crystal & case & method & ground-state multiplicity \\
\hline
gaseous CoCp(CO)(OH2)⁺ & cation of: aqua(carbonyl)(cyclopentadienyl)cobalt & ωB97M-V//ωB97X-D3(BJ) & 2 \\
gaseous MnEt(CO)4⁻ & rearranged, anion of: tetracarbonyl(ethyl)manganese & ωB97M-V//ωB97X-D3(BJ) & 2 \\